Calculated properties

r2SCAN+rVV10 predicts that a half-Heusler MnPtSb(110) slab (6.6 Å film) (remark: doubtful: it includes the strain energy of another functional's geometry) has an E_surf of 1.33 J/m2.

PBEsol predicts that an In2STe(110) slab (Pmn2_1) (7.8 Å film) has an E_surf of 0.24 J/m2.

r2SCAN+rVV10 predicts that a hexagonal NiSe(10-10) slab (P6_3/mmc) (15.8 Å film) (remark: doubtful: it includes the strain energy of another functional's geometry) has an E_surf of 0.78 J/m2.

MACE-MPA-0 (machine-learned potential) predicts that the (100) surface of ThNi2P2 (P4/nmm) (6.1 Å film) has an E_surf of 1.18 J/m2.

PBEsol gives an O5Ta2(010) slab (Cmmm) (19.5 Å film) an E_surf of 0.74 J/m2.

rSCAN gives a NbSi6W2(110) slab (C2/m) (8.6 Å film) (remark: doubtful: it includes the strain energy of another functional's geometry) an E_surf of 2.30 J/m2.

PBEsol gives a N2NbTa(010) slab (Pmm2) (4.4 Å film) an E_surf of 3.39 J/m2.

PBE predicts that a Cu2PdPt(010) slab (C2/m) (6.8 Å film) has an E_surf of 1.67 J/m2.

MACE-MPA-0 (machine-learned potential) gives a BiCuOTe(100) slab (P4/nmm) (8.0 Å film) an E_surf of 0.26 J/m2.

optB86b-vdW gives a Nb(001) slab (21.5 Å film) (remark: doubtful: it includes the strain energy of another functional's geometry) an E_surf of 2.62 J/m2. Measurements on Nb (Im-3m) find a mean surface energy of 2.1 J/m² (high temperature, printed temperature unit doubtful).

vdW-DF-C09 predicts that the (111) surface of L12 Ni3Fe (Pm-3m) (6.1 Å film) (remark: doubtful: it includes the strain energy of another functional's geometry) has an E_surf of 2.83 J/m2.

PBE predicts that a L10 FeNi(110) slab (7.1 Å film) has an E_surf of 2.37 J/m2.